Simulation summary

With GGA-PBEsol, we obtain for Li2 S4 Sn1 Sr1 in I$\bar{4}$2m, #121 (under uniaxial strain of +2.4% in the [100] direction) a frequency of the lowest Γ-point optical mode (negative values denote imaginary frequencies) of 92.42 cm-1, a one-third of the trace of the high-frequency dielectric tensor of 5.360 and a n$_∞$ (orientational average) of 2.315.
Calculations on Hf2 Rh1 V1 in Cmmm, #65 with GGA-PBEsol yield a mean density of states in a window of roughly ±0.4 eV centred on E$_F$ of 1.021 states/eV per atom, a spin polarization around the Fermi energy of -16.47 % and a largest on-site spin moment of 1.008 μ_B.
With PET-OMat-S (machine-learned potential), we obtain for Mg2AsBr in R3m (at 6 GPa) (remark: without LO-TO splitting) a top zone-centre optical mode of 360 cm-1.
Calculations on Mo1 N4 Nb2 Ti1 in P3m1, #156 with GGA-PBEsol (remark: without LO-TO splitting) yield a top zone-centre optical mode of 614 cm-1.
Calculations on Al1 Au1 Ga1 in F$\bar{4}$3m, #216 with r²SCAN yield a frequency of the lowest Γ-point optical mode (negative values denote imaginary frequencies) of 162.2 cm-1.
With PET-OMat-S+D3(BJ) (machine-learned potential), we obtain for Al2 As1 Sb1 in P3m1, #156 (remark: without LO-TO splitting) a top zone-centre optical mode of 374 cm-1.
Calculations on Ba2 O6 Pb1 Ti1 in Fm$\bar{3}$m, #225 with PBE0 yield a theoretical min. direct gap of 3.399 eV.
Calculations on rock-salt TiN in Fm-3m (+0.5% uniaxial strain along [111]) with GGA-PBE yield a frequency of the lowest Γ-point optical mode (negative values denote imaginary frequencies) of 501.2 cm-1.